DFT results

Pd7Ta in I4/mmm, #139 was studied in optB86b-vdW, where its density of states within about 0.2 eV of the Fermi level equals 0.456 states/eV per atom.
ZnMo in I4/mmm, #139 (under biaxial strain of -1% in the (100) plane) was studied in optPBE-vdW, where its density of states within about 0.2 eV of the Fermi level equals 0.397 states/eV per atom.
Ni8Zr in I4/mmm, #139 was studied in r2SCAN, where its density of states within about 0.2 eV of the Fermi level equals 0.976 states/eV per atom, its spin polarisation near the Fermi level equals -68.32 % and its largest spin moment on one atom equals 0.505 μB.
Within HSE06, CuAu2SbS4 in I-42m, #121 (cell parameters taken from Ag2CuSbS4) is found to have a density of states within about 0.2 eV of the Fermi level of 0.041 states/eV per atom.
Al2In3P5 in C2/m, #12 was studied in PBEsol, where its density of states within about 0.2 eV of the Fermi level equals 0.437 states/eV per atom.
TaCsI3 in P6_3/mmc, #194 was studied in mBEEF (remark: doubtful: the k-mesh, or the interpolation on it, may be too coarse), where its density of states within about 0.2 eV of the Fermi level equals 0.373 states/eV per atom.
Within r²SCAN-L, In3SiSn4 in Cmmm (remark: doubtful: the k-mesh, or the interpolation on it, may be too coarse) is found to have a density of states within about 0.2 eV of the Fermi level of 0.448 states/eV per atom.
Within PBEsol, In2PdF5 in P4/mmm, #123 (under biaxial strain of +1% in the (001) plane) is found to have a density of states within about 0.2 eV of the Fermi level of 0.066 states/eV per atom, an energy relative to the unstrained cell of -0.086 meV/atom and a mean in-plane stress, positive in tension of 0.414 GPa.
Within PBEsol, Nb2Ta2CN3 in Cm, #8 (uniaxial strain ε = -2% along [100]) is found to have a density of states within about 0.2 eV of the Fermi level of 0.310 states/eV per atom, an energy relative to the unstrained cell of 7.505 meV/atom and a uniaxial stress, positive in tension of -11.27 GPa.
Within PBEsol, MoZr2Hg in P4/mmm, #123 (cell parameters taken from MgZr2Mo) is found to have a density of states within about 0.2 eV of the Fermi level of 0.817 states/eV per atom and a mean Fermi velocity of 3.709 10⁵ m/s.
Within HSE06, Y6NiGe2 in P-62m (+2% biaxial strain in the (10-10) plane) is found to have a density of states within about 0.2 eV of the Fermi level of 0.907 states/eV per atom.
Ti6ZnGa in Pm-3 (+3% biaxial strain in the (001) plane) was studied in SOGGA, where its density of states within about 0.2 eV of the Fermi level equals 0.924 states/eV per atom, its energy relative to the unstrained cell equals 21.08 meV/atom and its mean in-plane stress, positive in tension equals 7.421 GPa.